Calculated properties

formula  system  theory  result
gaseous TiCl4(thf)⁺  doublet, cation of: tetrachloro(tetrahydrofuran)titanium  ωB97X-D3(BJ)  maximum Hirshfeld spin population on a single Cl atom 0.54; Hirshfeld spin population on the tetrahydrofuran ligand 0.00
gaseous TiCl4(py)⁻  doublet, anion of: tetrachloro(pyridine)titanium  ωB97X-D3(BJ)  maximum Hirshfeld spin population on a single Cl atom 0.03; pyridine ligand spin population (Hirshfeld) 0.02